Crystal & Symmetry & System & Functional & Result \\
\hline
hexagonal magnesium sulfide (MgS) & P6$_3$mc & under 3 GPa pressure & WC & computed E$_g$^dir 3.528 eV \\
hexagonal Ti$_3$Co$_3$SnSi$_2$ & P$\bar{6}$2m & with the lattice vectors of Ti$_3$Co$_3$GeSi$_2$ & PBEsol & computed band gap E$_g$ 0.00 eV \\